formula & space group & experimental value & method & remark & magnetic moment [μB/atom] \\
\hline
rhombohedral ordered Hg0.5Zn0.5S & R3m & - & r2SCANh & - & 0.00 \\
Sr3UO6 & P21/c & - & r2SCAN+rVV10 & - & 0.00 \\
half-Heusler MnIrSb & F-43m & saturation moment per atom = 1.27 μB (C1_b half-Heusler) & r²SCAN & - & 0.00 \\
monoclinic Cs2Au2Se3 & C2/c & - & GGA-PBE & - & 0.00 \\
monoclinic ZnMoCl4 & Cm & - & r2SCAN+U+rVV10 & - & 0.00 \\
c-Na3PS4 & - & - & HSE & - & 0.00 \\
beta-Fe2O3 & - & Fe2O3 (γ (maghemite)): saturation moment per atom = 0.478 μB & r2SCAN+U & - & 0.00 \\
Ca2BiF7 & I4/mmm & - & HSE & - & 0.00 \\
tetragonal Y4Mn3I & I4/mmm & - & GGA-PBE & - & 0.00 \\
Rb2TlInS4 & C222 & - & r2SCAN+rVV10 & - & 0.00 \\
hexagonal Ca6Au5P7 & P-62m & - & r²SCAN & - & 0.00 \\
cubic TiH2 & - & - & r²SCAN & the magnetic order is undecided & 0.07 \\